DFT results

Compound; System; Theory; Remark; Result
Mo(110), with half a layer of O in threefold hollows (2×1); "C atom (bonded to 3 H and C; one of 3 alike) of intact adsorbed tBuCOOH, coverage 0.89 per nm²"; r2SCAN+rVV10; -; "d(C–H) 1.09 Å; bond length d(C-C) 1.53 Å; z coordinate relative to the highest non-hydrogen atom of the slab without adsorbate 4.4 Å"
baddeleyite-type hafnium oxide; tin-vacancy pair (SnHf–VO), charge +1, spin 1/2, on the O site with 3 Hf at a mean 2.08 Å, about C1 symmetry, nucleus: O with 3 Hf at 2.12 to 2.23 Å and 1 Sn at 2.27 Å, 2.27 Å from the atom with the most spin; HSE; this charge is never the stable one; "¹⁷O HFC principal value A_ii (lowest in magnitude) -31.3 MHz; ¹⁷O principal hyperfine coupling constant (middle by magnitude) -31.6 MHz; ¹⁷O HFC principal value A_ii (greatest in magnitude) -52.2 MHz; core-polarization contribution to the ¹⁷O isotropic hyperfine coupling constant 5.11 MHz"
amorphous SiO2 with a surface OH concentration of 4.1 × 10¹⁴ cm⁻²; "etch step (*O)SiF3 + HF(g) + H2O(g) → *OH + H2O(g) + SiF4(g) (HF breaking the last Si-O back bond, with H2O as the proton's relay; once the site has reacted with 1 HF), initial Si site coordination: 3 F at 1.56/1.57/1.57 Å + 1 O at 1.59 Å, A_cell = 1.45 nm²"; RPBE//r2SCAN+rVV10; "not checked against measurements; one patch of a glass that a learned potential made; one site of one small amorphous model; the surface is metastable, as it has a lower form"; "joint adsorption energy of both molecules prior to reaction, with negative values for bound states -0.77 eV; reaction energy from the separated reactants to the separated products -0.49 eV; reaction energy to the adsorbed products, referenced to the separated reactants, excluding desorption -0.44 eV; ΔE_des for both gaseous products -0.05 eV"
gas-phase dissociative electron attachment e⁻ + MoOCl(NEtMe) → MoCl(NEtMe)⁻ + O; -; ωB97M-V//ωB97X-D3(BJ); "not checked against measurements; a ground state's spin is unsure"; thermodynamic threshold energy at 0 K 5.39 eV
otherwise H-covered 4H-SiC(0001) with bilayer steps; "reaction SiHCl(g) → SiHCl* (addition to dangling bonds; the Si atom bridges the two sites) at an atom of a step's edge and the lower terrace's nearest (bare C and bare Si), 2.62 nm² cell"; r2SCAN+rVV10; "this method missed its lab check on barriers; no saddle was found"; ΔE‡ (from the start of the path) 0.00 eV
C diffusion in bulk hcp Ru; -; r²SCAN; this method missed its lab check; overall diffusion activation energy (migration plus any defect formation) 1.46 eV
a-InGaZnO4 (cooling rate 3 K/ps); "Zn atom (bonded to 4 O; 3.55 Å from the defect) at an O vacancy (charge +2; the missing O was bonded to 1 In, 1 Ga and 1 Zn; nearest metals Zn at 2.2 Å, Ga at 2.5 Å, In at 2.7 Å, Ga at 3.2 Å and In at 3.4 Å)"; r²SCAN; "not checked against measurements; a learned potential made the glass; without the cell's charged background, about 0.2 eV higher per unit of positive charge; with the core hole its sign may differ"; "Zn 1s binding energy shift in the initial-state approximation, relative to the Zn mean in the pristine film 0.40 eV; ΔE_B(Zn 1s, initial state) with respect to the same site in the defect-free cell 0.12 eV"
OH-covered Cu2O(100) (5.6 bridging OH per nm²), a model for native Cu oxide; "reaction [C4H9S]* + Ru(EtCp)2 → EtCp* + [C4H9S]Ru(EtCp) (Ru(EtCp)2 = bis(ethylcyclopentadienyl)ruthenium) at a full inhibitor layer of butanethiol (bound by BuSH + OH* → C4H9S* + H2O; 5.6 per nm²), less one molecule per cell,, cell footprint 1.43 nm², gas pressure set to 10 Pa"; transition-state theory on optB88-vdW//r2SCAN+rVV10; "not checked against measurements; a structure isn't fully relaxed; a surface atom is drawn up, over an unknown barrier; from a constrained structure, not a true saddle; the final products' energy is unknown; with estimated vibrations"; "log₁₀ of the net reaction rate per surface site (s⁻¹) at 150 °C, side reactions ignored -50.1; log₁₀ of the net reaction rate per surface site (s⁻¹) at 250 °C, side reactions ignored -40.6; log₁₀ of the net reaction rate per surface site (s⁻¹) at 350 °C, side reactions ignored -34.1"
unmodified (10-10) surface of B4-type (wurtzite) ZnO; ligand transfer O* + COF2 → O-COF* + F*, which hands F to a top Zn atom (originally bonded to 3 O), 1.34 nm² supercell; r2SCAN+rVV10; -; "interatomic F-Zn distance in the activated complex (bond made by the reaction) 2.10 Å; interatomic C-O distance in the activated complex (bond made by the reaction) 1.37 Å; C-F separation at the saddle point (bond broken in the reaction) 1.64 Å; lower bound on the barrier's imaginary frequency along the reaction coordinate at the transition state 151 cm⁻¹"
gallium zinc oxide (amorphous, 5 Ga per 1 Zn); "Ga atom (bonded to 5 O; 3.78 Å from the defect) at an O vacancy (charge 0; the missing O was bonded to 3 Ga; nearest metals Ga at 1.6 Å, Ga at 1.6 Å, Ga at 2.3 Å, Ga at 3.3 Å and Ga at 3.7 Å)"; r²SCAN; "not checked against measurements; a learned potential made the glass; with the core hole its sign may differ"; "Ga 1s binding energy shift in the initial-state approximation, relative to the Ga mean in the pristine film 0.25 eV; ΔE_B(Ga 1s, initial state) with respect to the same site in the defect-free cell -0.09 eV"
EI fragmentation Ru(NH2)3 + e⁻ → [NH2]⁺ + Ru(NH2)2 + 2e⁻ (gas phase); -; CCSD(T)//ωB97X-D3(BJ); "not checked against measurements; a ground state's spin is unsure"; thermodynamic threshold energy at 0 K 14.46 eV
Sn replacing one Se atom in isolated 1L puckered SnSe; -; HSE; -; "equilibrium charge state at midgap 0.00 e; stable charge state, max. 2 e; q_min (stable charge states) -2 e"